r2SCAN run on AlIn2P3 (P3m1, no. 156) finished: computed band gap E_g = 1.68 eV
RPBE run on TaWTe4, sheet finished: E_vac − E_F = 4.78 eV